a-InGaZnO4 at a low density of 5.24 g/cm³, Zn atom (neighbours O at 1.92, 1.95 and 2.01 Å; H at 1.79 Å; nearest metal Zn at 2.80 Å; 1.79 Å from the defect) at an O vacancy holding one H (charge +1; as H on metal; the missing O was bonded to 1 In, 1 Ga and 1 Zn; nearest metals Zn at 1.8 Å, In at 2.0 Å, Ga at 2.8 Å, Zn at 3.0 Å and Zn at 3.3 Å)
functional: r2SCAN
remark: not checked against measurements; a learned potential made the glass; the structure isn't a minimum in HSE06; without the cell's charged background, about 0.2 eV higher per unit of positive charge; with the core hole its sign may differ
initial-state Zn 1s core-level binding energy shift relative to the Zn average in the defect-free film: 0.46 eV
Zn 1s binding energy shift in the initial-state approximation, relative to the same atom without the defect: 0.77 eV

SiMe2(NMe2)2 adsorbed on amorphous SiO2 with 2.1 OSiMe3 and 2.1 OH per nm², molecular adsorbate, areal density 0.69 nm⁻²
functional: RPBE-D3//r2SCAN+rVV10
remark: not checked against measurements; one small patch, and a learned potential made the glass; the surface is metastable, as it has a lower form
E_ads (negative for stable adsorption): -0.66 eV